crystal, space group, system, theory, remark, result
CoPt₃GeSi₃, Pm, -, MACE-MPA-0 (machine-learned potential), -, atomic volume 15 Å^3/atom
PtSSe, -, "nanosheet, in-plane strain: +1%, biaxial", DFT (PBEsol), -, electron affinity 4.4 eV
Zr₃Ge₃N₈, R3, biaxially strained by -1% in the (0001) plane, GLLB-SC, doubtful, hole effective mass mh* harmonically averaged over directions 2.715 m0
MgLaLuO₄, I4mm, -, DFT (PBEsol), without LO-TO splitting, highest phonon wavenumber at q = 0 (without LO–TO splitting) 813 cm^-1
half-Heusler NbFeBi, F4̄3m, -, r²SCAN+rVV10, -, me* 0.35 m0
Y₂TaNbO₈, C222, -, DFT (PBE), -, longest Y–neighbour distance in the first coordination sphere 2.165 angstrom
CoNi₄Cu₅, P6̄m2, biaxially strained by -1.5% in the (0001) plane, DFT (PBEsol), doubtful, atomic volume 10 Å^3/atom
VSnAs₂Cl₂, P2/m, under an applied pressure of 2 GPa, rVV10, -, cell parameter a 5.536 angstrom; unit-cell edge length b 3.250 angstrom; lattice parameter c 7.733 angstrom; calculated density 4.931 g/cm^3; average nearest-neighbor distance ⟨dNN⟩ 2.463 angstrom; minimum distance from As to its nearest neighbors 2.423 angstrom
B₂PN, -, "nanosheet, in-plane strain: -3%, biaxial", MACE-MPA-0 (machine-learned potential), doubtful: it relaxed to a cell whose proportions differ from the given one's by over 8%, lowest zone-centre optic mode frequency (negative when imaginary) -146.9 cm^-1
ZrSiC₂, P3m1, -, LAK, -, heat of formation -0.1 eV atom⁻¹
Zn₄S₂SeTe, P3m1, uniaxial strain ε = +3% along [0001], DFT (PBEsol), -, atomic volume 22 Å^3/atom
zirconium titanate, I4̄m2, biaxially strained by -1% in the (001) plane, DFT-LDA, -, me* 0.71 m0